A vanadium dopant on a Zn site in zinc oxide (ZnO) (lowest-energy configuration for each charge state) was studied in DD-r2SCAN (remark: not checked against measurements), where its relaxation volume (charge +3, Fermi level at the valence band top) equals 14.1 Å³, its relaxation volume (charge +3, Fermi level at the conduction band bottom) equals 21.5 Å³, its slope of the formation energy with tensile biaxial strain in the (001) plane (charge +3, Fermi level at the valence band top) equals -190 meV/% and its slope of the formation energy with tensile strain under uniaxial stress along [100] (charge +3, Fermi level at the valence band top) equals -52 meV/%.
Within DD-PBE0 on HSE06 geometries, a complex of an Al dopant on a Ga site and the F interstitial in gallium nitride (GaN) (charge 0, spin 1/2, about Cs symmetry, nucleus: Ga with 4 N at 1.96 to 1.97 Å, 2.56 Å from the atom with the most spin) (remark: this charge is never the stable one) is found to have a quadrupole coupling eQVzz/h of ⁶⁹Ga of 4.02 MHz and a net spin on the atom (in its Voronoi cell) of 0.001 electrons.
Within GGA-PBEsol, interstitial Fe in wurtzite InN (P63mc) (charge +2, 4 unpaired electrons) is found to have a distance from Fe to N (the 3 nearest N) of 1.95 Å, a distance from Fe to In (the 3 nearest In) of 2.59 Å and a distance from Fe to In (the 4th to 6th nearest In) of 2.80 Å.
Within HSE06, a Ru dopant on an Al site in alpha-alumina (charge +2, spin 3/2, about C3 symmetry, nucleus: O with 4 Al at 1.85 to 2.00 Å, 3.48 Å from the atom with the most spin, mean of 3 alike) is found to have a principal ¹⁷O hyperfine value (smallest in size) of -0.10 MHz, a principal ¹⁷O hyperfine value (middle in size) of -0.14 MHz, a principal ¹⁷O hyperfine value (largest in size) of -1.82 MHz and a core-polarization part of the isotropic ¹⁷O hyperfine coupling of 0.27 MHz.
Within HSE06 on r2SCAN geometries, SiGe (F-43m) with a substitutional vanadium concentration of 1.5×10²¹ cm⁻³ (6.25% of the germanium sublattice) (ordered alloy, neutral dopants in a periodic supercell, undoped r2SCAN lattice parameters, without SOC) (remark: not checked against measurements; its carriers are neither clearly free nor bound) is found to have a shift of the conduction band edge on doping (aligned at the host's cores) of 0.034 eV, a spectral weight kept by the conduction band edge of 53 % and a share of the conduction band edge on V of 23 %.
A Ga atom (bonded to 4 O at 1.84 to 1.92 Å) (the higher in coupling of 2 such) in amorphous In-Ga-Zn oxide (In:Ga:Zn = 2:3:1) (defect-free, quenched sample 6) was studied in LAK on r2SCAN geometries (remark: such values missed their lab check; a learned potential made the glass), where its quadrupole coupling C_Q of ⁷¹Ga equals 21.9 MHz.
the gas-phase oxidative addition Pt(CH2CHCH2)2 + HBr → PtH(CH2CHCH2)2Br was studied in transition-state theory with Eckart tunneling on CCSD(T)//ωB97X-D3(BJ) (remark: the same calculation in ωB97M-V missed its lab check on rates; may be far slower at low pressure; its basis overbinds saddles with such heavy atoms, so the barrier is probably too low), where its log10 of the rate constant in cm³ molecule⁻¹ s⁻¹ (100 °C, high-pressure limit) equals -20.3, its log10 of the rate constant in cm³ molecule⁻¹ s⁻¹ (200 °C, high-pressure limit) equals -18.8, its log10 of the rate constant in cm³ molecule⁻¹ s⁻¹ (300 °C, high-pressure limit) equals -17.7 and its log10 of the rate constant in cm³ molecule⁻¹ s⁻¹ (400 °C, high-pressure limit) equals -17.0.
the decomposition of chemisorbed or physisorbed AlClF<sub>2</sub> to surface-bound AlF<sub>2</sub> and Cl on Al/Ru-terminated RuAl(110) was studied in harmonic transition-state theory on optB88-vdW//rev-vdW-DF2 (remark: the same calculation in rev-vdW-DF2 missed its lab check on barriers), where its log10 of the forward rate constant in s⁻¹ (200 °C) equals 11.3, its log10 of the forward rate constant in s⁻¹ (300 °C) equals 11.5, its log10 of the forward rate constant in s⁻¹ (400 °C) equals 11.7, its log10 of the backward rate constant in s⁻¹ (300 °C, per site at unit coverages) equals 11.8 and its log10 of the reaction probability per collision from the gas (300 °C) equals 0.0.
Within r2SCAN ΔSCF on r2SCAN+rVV10 geometries, a C atom (bonded to 2 O and C, and to Si of the surface) of intact adsorbed acetic acid on clean Si(111)-(2×2) adatom–rest-atom surface (coverage = 0.65/nm2) (remark: not checked against measurements; the real surface's full reconstruction is left out; at best metastable, as a reacted form is lower; a bond of the surface opens) is found to have a core-level C 1s binding-energy shift (relative to C bonded to 2 O and C in gaseous AcOH) of -3.31 eV, an initial-state part of the C 1s shift (relative to C bonded to 2 O and C in gaseous AcOH) of 0.07 eV and a final-state (screening) part of the C 1s shift (relative to C bonded to 2 O and C in gaseous AcOH) of -3.38 eV.
Within r²SCAN, an O atom (bonded to 2 In and 1 Ga; 3.57 Å from the defect) at an O vacancy (charge +2; the missing O was bonded to 2 In and 2 Zn; nearest metals Zn at 1.8 Å, In at 2.3 Å, In at 2.3 Å, Zn at 2.8 Å and Ga at 3.3 Å) in amorphous indium gallium zinc oxide with an atomic ratio of In:Ga:Zn = 1:1:2 (remark: not checked against measurements; a learned potential made the glass; without the cell's charged background, about 0.2 eV higher per unit of positive charge; with the core hole its sign may differ) is found to have an initial-state O 1s binding-energy shift (relative to its element's mean in the defect-free film) of 0.37 eV and an initial-state O 1s binding-energy shift (relative to the same atom without the defect) of 0.20 eV.
the transition state of the gas-phase abstraction Rh(acac)3 + CH3 → Rh(CH3C(O)CHC(CH2)O)(acac)2 + CH4 (doublet path; acac: acetylacetonate) was studied in ωB97X-D3(BJ), where its magnitude of the imaginary frequency equals 1704 cm-1, its total Hirshfeld charge on the first reactant's atoms equals -0.01 e and its net spin population on the first reactant's atoms equals 0.47.
Within LAK with a full core hole on r2SCAN geometries, an O atom (neighbours Zn at 1.87 Å (which has 4 O), Ga at 1.87 Å (3 O), Zn at 1.91 Å (4 O); 2.42 Å from the defect) at an O vacancy (charge 0; the missing O was bonded to 1 Ga and 3 Zn; nearest metals Ga at 1.5 Å, Zn at 1.6 Å, Zn at 2.7 Å, Zn at 2.8 Å and Zn at 3.1 Å) in amorphous Ga-Zn oxide (Ga:Zn = 1:5) (remark: such values missed their lab check; a learned potential made the glass) is found to have a shift of the onset of the O K-edge absorption (relative to the same atom without the defect) of -0.53 eV and a shift of the centroid of the O K-edge absorption (relative to the same atom without the defect) of 0.33 eV.
Si<sub>2</sub>Cl<sub>6</sub> on an otherwise clean Al(111) surface (molecularly adsorbed at 0.91 per nm²) was studied in r2SCAN+rVV10 (remark: partly dissociated, with a bond stretched by over 18%; at best metastable, as a reacted form is lower in r2SCAN+rVV10), where its work function change on adsorption equals 0.70 eV.
Within harmonic transition-state theory on rev-vdW-DF2, the reaction CH<sub>3</sub>CHCH<sub>2</sub>* → CH<sub>2</sub>CHCH<sub>2</sub>* + H* on Si-terminated PtSi(011) (axes b < a < c) precovered with 12.7 Pt per nm² (A = 1.58 nm²) (remark: this method missed its lab check on clean surfaces' barriers; the surface itself rearranges; the layer rearranges into a lower form than its reference; the layer has a lower arrangement that the search missed; counts from the reactant's rearranged layer; the layer is metastable) is found to have a log10 of the forward rate constant in s⁻¹ (200 °C) of 6.5, a log10 of the forward rate constant in s⁻¹ (300 °C) of 7.6 and a log10 of the forward rate constant in s⁻¹ (400 °C) of 8.4.
Within r2SCAN on PBEsol geometries, randomly placed W atoms on Ni sites in NiSi (Pnma) (6.2 per 100 lattice sites, or 12% of the Ni sites) (remark: a cell changed shape, which a film might not allow) is found to have a density of states at the Fermi level of 0.31 states/(eV atom).
Within HISS, interstitial O near SiO<sub>2</sub> on the (0001) and (000-1) faces of 4H-SiC (5.0 Å past interface 2 into amorphous SiO<sub>2</sub> on the 4H-SiC(000-1) C face, bonds to 2 Si when charged 0, to 2 Si when charged -2) (remark: one site in one model; includes a wider rearrangement of the stack; the defect moves or rebonds away from this site; not converged with the cell's size; its depth differs with its charge; the same calculation in HSE06 missed its lab check) is found to have an effective correlation energy U (charge -1) of 0.11 eV.
Within r2SCAN-D4//rev-vdW-DF2, solid Fe(C16H22Si2) (C16H22Si2 has SMILES C=C([Si](C)(C)[c-]1cccc1)[Si](C)(C)[c-]1cccc1) (molecular solid crystallizing in P21/c, primitive cell containing 4 formula units) (remark: the same calculation in rev-vdW-DF2 missed its lab check on differences between like compounds) is found to have a static sublimation energy (no vibrations) of 102.4 kJ/mol, a sublimation enthalpy at 298 K (estimated as the static energy minus 2RT) of 97.4 kJ/mol and a D4 dispersion part of the static sublimation energy of 73.3 kJ/mol.
Within RPBE//rev-vdW-DF2, the decomposition step of surface-bound cyclic C(CH<sub>2</sub>)CHCHCHCH to cyclic C(CH)CHCHCHCH plus adsorbed H on Ir(100) is found to have an activation barrier from the adsorbed reactant of 0.91 eV and an energy of the transition state relative to the gas-phase reactant of -1.73 eV.
In at a substitutional site in cubic diamond (carbon) (total magnetization (μB): 2 for q = +1, 1 for q = 0) was studied in DD-r2SCAN (remark: the carrier changes its orbital on the way; such barriers missed their lab check, and real ones can be far lower), where its Marcus capture barrier (hole capture at charge 0) equals 0.58 eV.
A vacancy of O next to a vacancy of O in alpha-quartz SiO2 (P3221) (net spin 1 μB at charge +1 and 0 μB at charge 0, in a metastable form at charge +1) was studied in HSE06 (remark: one charge is never the lowest (negative U)), where its transition level above valence band (+1/0) equals 1.58 eV and its transition level below conduction band (+1/0) equals 6.24 eV.
Within HSE06, a Be dopant on a Mo site in rhombohedral molybdenum disulfide (remark: a charge may not be stable; a lower state may be missing; a further charge may be stable) is found to have a lowest stable charge of -2 e.
A C atom (bonded to 3 H and Si; one of 3 alike) of intact adsorbed SiMe3(NMe2) on fluorinated monoclinic HfO<sub>2</sub>(001) with 7.6 × 10¹⁴ bridging F atoms/cm² (coverage = 0.95/nm2) was studied in r2SCAN ΔSCF on r2SCAN+rVV10 geometries (remark: its lab check passed, but had no case like this; one of several forms of this termination; the surface is metastable, as it has a lower form), where its core-level C 1s binding energy (from the vacuum level of the adsorbate-free surface, calibrated to one measured line) equals 289.64 eV.
Ca on Ga's site next to interstitial H in β-Ga2O3 (C2/m) (in its lowest form at each charge) was studied in HSE06 (remark: the supercell may bias an open shell's anisotropy; not checked against measurements), where its transition level above the valence band top at a hydrostatic volume change of -1.5% (+1/0) equals 0.478 eV, its transition level above the valence band top at a hydrostatic volume change of +1.5% (+1/0) equals 0.499 eV, its transition level above the valence band top at +2% biaxial strain in the (001) plane (+1/0) equals 0.396 eV, its transition level above the valence band top at -1% strain under uniaxial stress along [100] (+1/0) equals 0.485 eV and its transition level above the valence band top at +1% strain under uniaxial stress along [100] (+1/0) equals 0.480 eV.
Within RPBE, diffusion of the interstitial C along the coincidence interface of Al-terminated θ-CuAl2(001) with Ta-terminated WC-type TaN(0001) (coincidence-site match of 3:15 surface cells, θ = 15°, TaN strain 0.1%, -3.7%) (remark: the same calculation in r2SCAN missed its lab check; an idealized interface; some host atoms leave their sites in the lowest form) is found to have a segregation energy from the same defect in bulk CuAl2 (negative if bound) of -0.42 eV.
Within GGA-PBEsol, the band of the Ga-O stretch of OH bonded to Ga (the lower in wavenumber of 2 such; one mode per cell) at the reacting site before the step O-ZrCl3* + H2O → O-ZrCl2(OH)* + HCl (earlier: ZrCl4 binds at O-H and loses Cl as HCl) on a-InGaZnO<sub>4</sub> surface at a coverage of 6.9 OH/nm² (simulation cell of 1.2 nm²) (remark: one small patch, and a learned potential made the glass; other bonds also changed, which the equation doesn't show) is found to have a mean length of the stretching bonds of 1.815 Å.
Within HSE06 on r2SCAN geometries, an O atom (bonded to 1 In and 2 Ga; 3.17 Å from the defect) at interstitial H (charge +1; as a hydroxyl; nearest metals Ga at 2.4 Å, Ga at 2.5 Å, In at 3.0 Å, Ga at 3.2 Å and Ga at 3.3 Å) in amorphous indium-gallium oxide (1:2 In:Ga) (remark: such values missed their lab check; a learned potential made the glass; includes a lasting rearrangement of the glass) is found to have a quadrupole coupling C_Q of ¹⁷O of 5.59 MHz.
A Cd dopant on a Zr site in baddeleyite (zirconia) (charge -1, spin 1/2, about C1 symmetry, nucleus: O with 2 Zr at 1.99 to 2.06 Å and 1 Cd at 2.16 Å, 2.77 Å from the atom with the most spin) was studied in HSE06 (remark: this charge is never the stable one), where its net p spin on the atom (in its PAW sphere) equals 0.033 electrons.
A Zn atom (bonded to 4 O; 2.89 Å from the defect) at an O vacancy (charge 0; the missing O was bonded to 1 In and 3 Zn; nearest metals In at 1.5 Å, Zn at 1.9 Å, Zn at 2.2 Å, Zn at 2.9 Å and Zn at 3.3 Å) in amorphous indium-zinc oxide (1:1 In:Zn) was studied in HSE06 on r2SCAN geometries (remark: such values missed their lab check; a learned potential made the glass), where its quadrupole coupling C_Q of ⁶⁷Zn equals 47.9 MHz.
Within harmonic transition-state theory on RPBE//rev-vdW-DF2, the reaction Mo(NH3)(PF3)* → Mo(NH3)* + PF3* on Mo/N-terminated β-Mo2N(001) (remark: only an estimate, as no saddle converged) is found to have a log10 of the forward rate constant in s⁻¹ (200 °C) of 11.9, a log10 of the forward rate constant in s⁻¹ (300 °C) of 11.9, a log10 of the forward rate constant in s⁻¹ (400 °C) of 12.0 and a log10 of the backward rate constant in s⁻¹ (300 °C, per site at unit coverages) of 10.5.
the coherent Ir(111)/Ru(0001) interface doped with W (most stable solute site, one solute atom every 0.77 nm², 1:1 match of surface cells, rotated 0°, Ru strained 0.5% and 0.5% in-plane) was studied in r²SCAN (remark: an idealized interface, with no sites tried inside the Ru), where its shortest W-Ir distance from the solute equals 2.69 Å, its Bader charge of the W solute equals 1.35 e and its Voronoi volume of the W solute equals 14.0 Å³.
A complex of a Hf dopant on an Al site and a Li dopant on an Al site in aluminum nitride (AlN) (spin-1/2 center with charge 0 and roughly C1 symmetry) was studied in PBEsol on HSE06 geometries, where its net spin on all the Al atoms equals 0.02 electrons, its net spin on all the Hf atoms equals 0.00 electrons, its net spin on all the Li atoms equals 0.03 electrons and its net spin on all the N atoms equals 0.95 electrons.
the dissociation step SiH<sub>3</sub>CH<sub>3</sub>(a) → CH<sub>3</sub>(a) + SiH<sub>3</sub>(a) on the Si-terminated TaSi<sub>2</sub>(10-12) slab with extra Si preadsorbed at an areal density of 11.8 nm⁻² (A = 1.53 nm²) was studied in optB88-vdW//rev-vdW-DF2 (remark: the same calculation in rev-vdW-DF2 missed its lab check on clean surfaces' barriers; the clean surface's value is doubtful), where its energy of the transition state less that on the clean surface, both relative to the gas equals 0.70 eV.